DFT results

r2SCAN with a full core hole gives an O atom (neighbours In at 2.07 Å (which has 6 O), In at 2.24 Å (6 O), In at 2.25 Å (6 O), In at 2.28 Å (6 O)) in In2O3 with an amorphous structure (quenched sample no. 4, free of defects, convolved with a 1 eV broadening function, energies calibrated on the observed peak of ZnO) (remark: not checked against measurements; a learned potential made the glass) a X-ray absorption cross-section σ at O K-edge peak 1 of 3 of 1.21 Mb, a peak absorption cross section at the oxygen K edge (2nd peak out of 3) of 0.77 Mb and an oxygen K-edge X-ray absorption cross section at peak 3 of 3 of 0.39 Mb. r2SCAN with a full core hole predicts that an O atom (neighbours Ga at 1.88 Å (which has 4 O), Zn at 1.96 Å (4 O), In at 2.06 Å (6 O)) in amorphous In-Ga-Zn oxide (In:Ga:Zn = 2:2:1) (defect-free, quenched sample 4, 1 eV broadening, energy scale calibrated to ZnO's measured peak) (remark: not checked against measurements; a learned potential made the glass) has a X-ray absorption cross-section σ at O K-edge peak 1 of 3 of 0.93 Mb, a peak absorption cross section at the oxygen K edge (2nd peak out of 3) of 0.84 Mb and an oxygen K-edge X-ray absorption cross section at peak 3 of 3 of 0.37 Mb. LAK with a full core hole on r2SCAN geometries predicts that an O atom (neighbours Ga at 1.87 Å (which has 4 O), Zn at 1.99 Å (3 O), Zn at 2.14 Å (4 O), In at 2.17 Å (6 O)) in amorphous In-Ga-Zn oxide (In:Ga:Zn = 1:1:2) (defect-free, quenched sample 2, 1 eV broadening, energy scale calibrated to ZnO's measured peak) (remark: not checked against measurements; a learned potential made the glass) has a X-ray absorption cross-section σ at O K-edge peak 1 of 2 of 1.08 Mb and a peak absorption cross section at the oxygen K edge (2nd peak out of 2) of 1.08 Mb. r2SCAN with half a core hole gives an O atom (of a hydroxyl; neighbours Ga at 1.98 Å (which has 5 O), Zn at 2.04 Å (5 O), Ga at 2.26 Å (5 O); H at 0.967 Å; 0.97 Å from the defect) at interstitial H (charge +1; as a hydroxyl; nearest metals Zn at 2.4 Å, Ga at 2.6 Å, Ga at 2.6 Å, In at 3.1 Å and Zn at 3.2 Å) in underdense amorphous InGaZnO4 of density 5.53 g/cm³ (1 eV broadening, energies calibrated against the measured ZnO peak) (remark: not checked against measurements; a learned potential made the glass) a X-ray absorption cross-section σ at O K-edge peak 1 of 4 of 1.11 Mb, a peak absorption cross section at the oxygen K edge (2nd peak out of 4) of 1.16 Mb, an oxygen K-edge X-ray absorption cross section at peak 3 of 4 of 1.06 Mb and a maximum cross-section of the 4th of 4 peaks in the O K-edge absorption spectrum of 0.48 Mb. r2SCAN with a full core hole predicts that an O atom (neighbours Zn at 1.92 Å (which has 4 O), Zn at 1.93 Å (4 O), Zn at 1.96 Å (4 O), Zn at 2.02 Å (5 O)) in amorphous In-Zn oxide (In:Zn = 1:3) (defect-free, quenched sample 1, 1 eV broadening, energy scale calibrated to ZnO's measured peak) (remark: not checked against measurements; a learned potential made the glass) has a X-ray absorption cross-section σ at O K-edge peak 1 of 3 of 0.94 Mb, a peak absorption cross section at the oxygen K edge (2nd peak out of 3) of 0.94 Mb and an oxygen K-edge X-ray absorption cross section at peak 3 of 3 of 0.76 Mb. r2SCAN with a full core hole predicts that an O atom (neighbours In at 2.13 Å (which has 5 O), In at 2.16 Å (6 O), In at 2.22 Å (5 O), In at 2.31 Å (6 O)) in indium gallium oxide (amorphous, 3 In per 1 Ga) (quenched sample no. 3, free of defects, convolved with a 1 eV broadening function, energies calibrated on the observed peak of ZnO) (remark: not checked against measurements; a learned potential made the glass) has a X-ray absorption cross-section σ at O K-edge peak 1 of 4 of 1.48 Mb, a peak absorption cross section at the oxygen K edge (2nd peak out of 4) of 0.50 Mb, an oxygen K-edge X-ray absorption cross section at peak 3 of 4 of 0.66 Mb and a maximum cross-section of the 4th of 4 peaks in the O K-edge absorption spectrum of 0.38 Mb. LAK with a full core hole on r2SCAN geometries gives an O atom (neighbours Ga at 1.81 Å (which has 4 O), Zn at 1.94 Å (4 O), Ga at 1.98 Å (4 O); 2.94 Å from the defect) at an O vacancy (charge 0; the missing O was bonded to 1 In, 1 Ga and 2 Zn; nearest metals Ga at 1.6 Å, Zn at 1.7 Å, In at 2.4 Å, Zn at 2.6 Å and Zn at 3.3 Å) in amorphous In-Ga-Zn-O (In:Ga:Zn = 1:1:4) (1 eV broadening, energies calibrated against the measured ZnO peak) (remark: not checked against measurements; a learned potential made the glass) a X-ray absorption cross-section σ at O K-edge peak 1 of 3 of 0.72 Mb, a peak absorption cross section at the oxygen K edge (2nd peak out of 3) of 1.04 Mb and an oxygen K-edge X-ray absorption cross section at peak 3 of 3 of 0.38 Mb. LAK with a full core hole on r2SCAN geometries predicts that the mean spectrum of 8 random O atoms in amorphous In-Ga-Zn-O (In:Ga:Zn = 5:1:3) (quenched sample no. 1, free of defects, convolved with a 1 eV broadening function, energies calibrated on the observed peak of ZnO) (remark: not checked against measurements; a learned potential made the glass) has an O K-edge XANES peak cross-section (only peak) of 0.97 Mb. r2SCAN with half a core hole gives an O atom (neighbours Ga at 1.92 Å (which has 5 O), In at 2.08 Å (6 O), In at 2.11 Å (6 O)) in amorphous In-Ga-Zn-O (In:Ga:Zn = 2:1:1) (quenched sample no. 4, free of defects, convolved with a 1 eV broadening function, energies calibrated on the observed peak of ZnO) (remark: not checked against measurements; a learned potential made the glass) a X-ray absorption cross-section σ at O K-edge peak 1 of 4 of 0.88 Mb, a peak absorption cross section at the oxygen K edge (2nd peak out of 4) of 0.84 Mb, an oxygen K-edge X-ray absorption cross section at peak 3 of 4 of 0.97 Mb and a maximum cross-section of the 4th of 4 peaks in the O K-edge absorption spectrum of 0.55 Mb. r2SCAN with a full core hole predicts that an O atom (of a hydroxyl; neighbours In at 2.08 Å (which has 5 O), In at 2.13 Å (6 O); H at 0.970 Å; 0.97 Å from the defect) at interstitial H (charge +1; as a hydroxyl; nearest metals In at 2.5 Å, In at 2.7 Å, Ga at 2.7 Å, In at 2.8 Å and In at 2.9 Å) in amorphous In-Ga-Zn-O (In:Ga:Zn = 10:1:1) (1 eV broadening, energies calibrated against the measured ZnO peak) (remark: not checked against measurements; a learned potential made the glass; includes a lasting rearrangement of the glass) has a X-ray absorption cross-section σ at O K-edge peak 1 of 3 of 1.05 Mb, a peak absorption cross section at the oxygen K edge (2nd peak out of 3) of 0.95 Mb and an oxygen K-edge X-ray absorption cross section at peak 3 of 3 of 0.54 Mb. LAK with a full core hole on r2SCAN geometries predicts that an O atom (neighbours Ga at 1.85 Å (which has 5 O), Ga at 1.86 Å (4 O), Zn at 1.90 Å (4 O)) in amorphous In-Ga-Zn oxide (In:Ga:Zn = 1:2:1) (defect-free, quenched sample 4, 1 eV broadening, energy scale calibrated to ZnO's measured peak) (remark: not checked against measurements; a learned potential made the glass) has a X-ray absorption cross-section σ at O K-edge peak 1 of 3 of 1.12 Mb, a peak absorption cross section at the oxygen K edge (2nd peak out of 3) of 0.79 Mb and an oxygen K-edge X-ray absorption cross section at peak 3 of 3 of 0.68 Mb. r2SCAN with half a core hole gives an O atom (neighbours In at 2.11 Å (which has 5 O), In at 2.30 Å (6 O), In at 2.31 Å (6 O), Zn at 2.45 Å (5 O)) in indium zinc oxide (amorphous, 1 In per 1 Zn) (quenched sample no. 2, free of defects, convolved with a 1 eV broadening function, energies calibrated on the observed peak of ZnO) (remark: not checked against measurements; a learned potential made the glass) a X-ray absorption cross-section σ at O K-edge peak 1 of 2 of 1.16 Mb and a peak absorption cross section at the oxygen K edge (2nd peak out of 2) of 1.18 Mb.